a-SiO$_{2}$ with a surface OH coverage of 4.1 per nm², reaction [C4H10O2Si]H* + Ru(EtCp)2 → [C4H10O2Si]Ru(EtCp)* + EtCpH (Ru(EtCp)2 = bis(ethylcyclopentadienyl)ruthenium) at a full inhibitor layer of butyltrihydroxysilane (bound by Si(nBu)(OH)3 + H* → SiC4H11O2* + H2O; 2.8 per nm²), less one molecule per cell,, 1.45 nm² cell, gas at 10 Pa / transition-state theory on optB88-vdW//r2SCAN+rVV10 (remark: not checked against measurements; an unconfirmed saddle; one patch of a glass that a learned potential made; the separated products may be too high; the slab has a lower form; with estimated vibrations) / log10 of the net rate per site in s⁻¹, ignoring competing reactions (150 °C) -14.1 / log10 of the net rate per site in s⁻¹, ignoring competing reactions (250 °C) -10.3 / log10 of the net rate per site in s⁻¹, ignoring competing reactions (350 °C) -9.0
bare W(110) slab, reaction [C2H5O]* + MoO2Cl2 → Cl* + [C2H5O]MoO2Cl* at a full inhibitor layer of ethanol (bound by EtOH → C2H5O* + ½ H2; 6.7 per nm²), less one molecule per cell,, 1.48 nm² cell / optB88-vdW//r2SCAN+rVV10 (remark: not checked against measurements; the reference layer relaxed to a lower form; the top may be a constrained point on the way into the layer) / transition-state energy (relative to the separated reactants) -0.32 eV
amorphous HfO2 with 6.7 F per nm², reaction C4H9S* → C4H8 + S* + H* at a full inhibitor layer of butanethiol (bound by BuSH + F* → C4H9S* + HF; 4.2 per nm²), 1.19 nm² cell / transition-state theory on HSE06-D3(BJ)//r2SCAN+rVV10 (remark: r2SCAN+rVV10 missed its lab check on layers' densities and losses; one patch of a glass that a learned potential made; the loss may only thin the layer; the slab has a lower form) / log10 of the net rate per site in s⁻¹, ignoring competing reactions (150 °C) -14.2 / log10 of the net rate per site in s⁻¹, ignoring competing reactions (250 °C) -8.9 / log10 of the net rate per site in s⁻¹, ignoring competing reactions (350 °C) -5.4 / log10 of the net rate per site in s⁻¹, ignoring competing reactions (450 °C) -2.8
bare Pt(111), MoO2Cl2 adsorbed on a full inhibitor layer of acetic acid (bound by AcOH → C2H3O2* + ½ H2; 7.2 per nm²), less one molecule per cell,, 1.67 nm² cell / optB88-vdW//r2SCAN+rVV10 (remark: not checked against measurements) / molecular adsorption energy (negative if bound) -0.81 eV
Mo(110) + (2×1)-O(3-fold hollow) at θ = 1/2, reaction MoO2Cl2 → MoO2Cl* + Cl* at a full inhibitor layer of aniline (bound by aniline → C6H6N* + ½ H2; 3.9 per nm²), 1.82 nm² cell / rev-vdW-DF2//r2SCAN+rVV10 (remark: not checked against measurements; the inhibitors move aside, over an unknown barrier) / reaction energy (from the separated reactants to the adsorbed products) 0.33 eV
bare Cu(111) slab, reaction Ru(acac)2(CO)2 → Ru(acac)(CO)2* + acac* (Ru(acac)2(CO)2 = bis(acetylacetonato)dicarbonylruthenium), 1.48 nm² cell, gas at 10 Pa / transition-state theory on rev-vdW-DF2//r2SCAN+rVV10 (remark: this method missed its lab check on sticking probabilities; a higher saddle may lie on the way) / log10 of the reverse rate constant in s⁻¹ (250 °C) 8.6
bare Co(0001), reaction MoCl5 → MoCl5* (between the inhibitors) at a full inhibitor layer of ethanol (bound by EtOH → C2H5O* + ½ H2; 5.4 per nm²), 1.47 nm² cell / rev-vdW-DF2//r2SCAN+rVV10 (remark: not checked against measurements; the inhibitors move aside, over an unknown barrier; the top may be a constrained point on the way into the layer) / transition-state energy (relative to the separated reactants) -0.96 eV
Cu2O(100) with 5.6 bridging OH per nm² (a model of copper's native oxide), carrying the product of O-H* + Ru(acac)2(CO)2 → O-Ru(acac)(CO)2* + Hacac, reaction Ru(acac)(CO)2* + H2 → RuH(CO)2* + Hacac, 1.43 nm² cell / r2SCAN+rVV10 (remark: the precursor's own reaction is doubtful; the reference surface relaxed to a lower form; the surface rearranged as it relaxed) / Bader charge of the reacting Ru atom at the transition state 1.20 e